r2SCAN+SOC run on AuAg₂In (P3̄m1), Vac_Au×, simulation box of 36 atoms (remark: doubtful) finished: average DOS within approximately ±0.4 eV of the Fermi level = 0.275 states/eV per atom
r2SCAN+SOC run on PtPd₃P (C2/m) finished: average DOS within approximately ±0.4 eV of the Fermi level = 0.448 states/eV per atom
SCAN run on CsCl-type MnPd (remark: not the ground state) finished: average DOS within approximately ±0.4 eV of the Fermi level = 0.424 states/eV per atom, spin polarisation near the Fermi level = -32.04 %, maximum site-projected spin moment = 4.152 μ_B [experiment: MnPd (CuAuI type, P4/mmm): ordered moment 4.4 μB (for Mn, 298 K, neutron diffraction)]
HSE06 run on Mo2NiAl5 (P4/mmm), Re substituting for Mo (next to 12 Al), 1 in 8 finished: average DOS within approximately ±0.4 eV of the Fermi level = 0.304 states/eV per atom